Computed values

Within HSE06, an Y-on-Hf substitution in hafnium dioxide (Pca2$_{1}$) (charge 0, spin 1/2, about C1 symmetry, nucleus: Hf with 7 O at 2.03 to 2.25 Å, 2.25 Å from the atom with the most spin) (remark: a lower, rearranged state exists; the defect's images may have set the spin's place; the electron may be partly the host's own; the isotropic part lacks core polarization) is found to have an isotropic hyperfine coupling constant of ¹⁷⁷Hf of -9.04 MHz and an axial part (A∥ − A$_{iso}$)/2 of the ¹⁷⁷Hf hyperfine tensor of 0.30 MHz.
Within PBEsol on HSE06 geometries, the complex formed by an Al-on-Zr substitution and a W-on-Hf substitution in ordered Hf$_{0.5}$Zr$_{0.5}$O$_{2}$ (Pc) (polar orthorhombic phase, Hf and Zr in alternate (001) planes, charge -2, spin 3/2, about C1 symmetry, nucleus: Hf with 7 O at 2.05 to 2.23 Å, 3.44 Å from the atom with the most spin) (remark: hardly checked against measurements for such a metal; the isotropic part lacks core polarization) is found to have an isotropic hyperfine coupling constant of ¹⁷⁷Hf of 7.28 MHz and an axial part (A∥ − A$_{iso}$)/2 of the ¹⁷⁷Hf hyperfine tensor of 0.25 MHz.
Within HSE06, N on O's site next to P on Si's site in HfSiO4 (I41/amd) (charge -1, spin 1/2, about C1 symmetry, nucleus: Hf with 8 O at 2.17 to 2.30 Å, with the most spin) (remark: hardly checked against measurements for such a metal; this charge is never the stable one; the orbital term is left out, and may be large; the isotropic part lacks core polarization) is found to have an isotropic hyperfine coupling constant of ¹⁷⁷Hf of -139 MHz and an axial part (A∥ − A$_{iso}$)/2 of the ¹⁷⁷Hf hyperfine tensor of -19.5 MHz.